Compound & Symmetry & System & Method & Remark & Result \\
\hline
gas-phase formation of TiH(CH$_{3}$)Cl$_{2}$ and SiH$_{3}$SiH$_{2}$Cl from Ti(CH$_{3}$)Cl$_{3}$ and Si$_{2}$H$_{6}$ via ligand exchange & - & - & r²SCAN-D4//ωB97X-D3(BJ) & not checked against measurements & reaction enthalpy at 298 K 117.0 kJ/mol \\
adlayer of tmeda on Ni-terminated δ-Ni2Si(100) (axes b < a < c) & - & 1.57 nm² cell, tmeda: tetramethylethylenediamine & r²SCAN+rVV10//rev-vdW-DF2 & not checked against measurements & mean adsorption energy per adsorbate (negative if bound) (0.6 per nm²) -2.88 eV; mean adsorption energy per adsorbate (negative if bound) (1.3 per nm²) -2.74 eV; mean adsorption energy per adsorbate (negative if bound) (1.9 per nm²) -1.93 eV; mean adsorption energy per adsorbate (negative if bound) (2.5 per nm²) -1.55 eV \\
amorphous Al2O3 with 7.2 OH per nm² & - & reaction Mo(C6H6)2 → Mo(C6H6)* + C6H6 at a full inhibitor layer of acetic acid (bound by AcOH + OH* → C2H3O2* + H2O; 5.4 per nm²), less one molecule per cell,, 1.11 nm² cell, gas at 10 Pa & transition-state theory on rev-vdW-DF2//r²SCAN+rVV10 & not checked against measurements; a lower path may exist; an unconfirmed saddle; one patch of a glass that a learned potential made; the reference layer relaxed to a lower form; the slab has a lower form; with estimated vibrations & Arrhenius activation energy of the reaction from the adsorbed state (250 °C) 1.77 eV; log10 of the rate constant of the reaction from the adsorbed state in s⁻¹ (250 °C) -5.3 \\
polar orthorhombic (Pca21) Hf$_{0.5}$Zr$_{0.5}$O$_{2}$ with Ge on 6.25% of the cation sites & - & film orientation (001), biaxial strain -2%, one Hf$_{15}$Zr$_{15}$Ge$_{2}$O$_{64}$ SQS, switching path: uniform, via tetragonal & DFT (LDA) & the same calculation in r2SCAN+rVV10 missed its lab check; real films switch at far lower fields & intrinsic coercive field from the path's steepest slope (forward) 12.1 MV/cm; intrinsic coercive field from the path's steepest slope (backward) 10.6 MV/cm \\
low-density a-InGaZnO$_{4}$ model with ρ = 4.75 g·cm⁻³ & - & Ga atom (neighbours O at 1.82, 1.84, 1.97 and 2.02 Å; H at 1.95 Å; nearest metal Zn at 2.89 Å; 1.95 Å from the defect) at interstitial H (charge 0; as H on metal; nearest metals Zn at 1.7 Å, Ga at 2.0 Å, Zn at 3.3 Å, Zn at 3.7 Å and In at 3.7 Å) & LAK on r²SCAN geometries & a learned potential made the glass; the structure isn't a minimum in HSE06; this form is never the stable one in HSE06 & net s spin on the atom (in its PAW sphere) -0.006 electrons; net p spin on the atom (in its PAW sphere) -0.002 electrons; net d spin on the atom (in its PAW sphere) 0.012 electrons \\
BH$_{2}$OC(CF$_{3}$)(CHC(CF$_{3}$)(O)) adsorbed on the Ir(111) surface & - & - & rev-vdW-DF2 & a bond is so stretched that an adsorbate may be little more than its pieces; some starts fell apart, so it may be short-lived & zero-point energy change on adsorption -0.18 eV; net Bader charge on the adsorbate -0.72 e; work function change on adsorption (one adsorbate per 1.61 nm²) 0.14 eV; highest harmonic wavenumber of the adsorbate 3052 cm-1 \\
the reaction CHCHCCHO* → CHCHCCO* + H* on Ru(10-15) & - & - & rev-vdW-DF2 & this method missed its lab check & activation barrier from the adsorbed reactant 0.73 eV \\
bare wurtzite ZnO(10-10) & - & ordered monolayer of the thiol C8H18S (R-SH → RS* + H*, R = octyl, H* on a surface anion), areal density 2.98 nm⁻², 1-molecule supercell & optB88-vdW on rev-vdW-DF2 geometries & not checked against measurements & reaction energy per molecule (from the uncoated surface and the gas, negative if favourable) -2.81 eV \\
Ta3N5 & Cmcm & La on Ta's site, on the 8f site with 6 N neighbours at a mean 2.09 Å & r²SCAN with HSE06 band edges & - & zero phonon line (hole capture at charge +3) 1.15 eV; relaxation energy (hole capture at charge +3) 0.95 eV; mean phonon energy (hole capture at charge +3) 85 meV; classical barrier to nonradiative capture (hole capture at charge +3) 0.01 eV \\
m-HfO$_{2}$ & - & H-Sr pair (H$_\text{i}$–Sr$_\text{Hf}$), spin-polarized, total moment 1 μB at charge state +2 and 0 μB at charge state +1, not the lowest-energy structure but a metastable one at charge state +1 & DFT-HSE06 & the host also self-traps holes; such energies were too low in their lab check & vertical photoionization energy (hole release from charge +2) 1.78 eV \\
clean Pt(111) & - & one impact of a neutral 14.3 eV Xe atom, target at 0 K, bombarded at 45° to the normal, line of incidence 0.94 and 1.90 Å from two Pt atoms in the top surface plane, depth zero at the highest host atom, negative on the vacuum side & r²SCAN molecular dynamics & one trajectory, not a mean & kinetic energy of the projectile (at 90.4 fs) 9.26 eV; kinetic energy of the projectile (at 101.5 fs) 6.70 eV; kinetic energy of the projectile (at 130.6 fs) 7.13 eV; kinetic energy of the projectile (at 170.1 fs) 7.60 eV; kinetic energy of the projectile (at 228.3 fs) 7.63 eV; kinetic energy of the projectile (at 267.2 fs) 7.57 eV \\
GaN & P6$_{3}$mc & periodically ordered alloy containing 1 Fe_Ga per 8 Ga lattice sites, hexagonal wurtzite, P3m1-symmetric Ga$_{7}$FeN$_{8}$ cell with no net charge, stretched along [0001], free of lateral and shear stress & DFT-r2SCAN & - & transverse strain (along [2-1-10], at 13.9% tensile strain) -1.6 %; transverse strain (along [2-1-10], at 15% tensile strain) -1.5 %; transverse strain (along [2-1-10], at 15.6% tensile strain) -1.5 %; transverse strain (along [2-1-10], at 16.2% tensile strain) -1.4 %; transverse strain (along [2-1-10], at 17.5% tensile strain) -1.2 % \\